First-principles data

With DFT-HSE06, we obtain for tetragonal LaInAl2N4 (space group I-4) a theoretical band gap of 2.10 eV.

With DFT-PBEsol, we obtain for trigonal Ba2ZnAu (space group P3m1) a theoretical band gap of 0.00 eV.

With r²SCAN+SOC, we obtain for trigonal BaSrZn2Sn2 (space group P-3m1) a theoretical band gap of 0.00 eV.

Calculations on rhombohedral Sn2Ge3S2Se3 (space group R3m) (-0.75% uniaxial strain along [0001]) with DFT-HSE06 yield a theoretical band gap of 0.29 eV.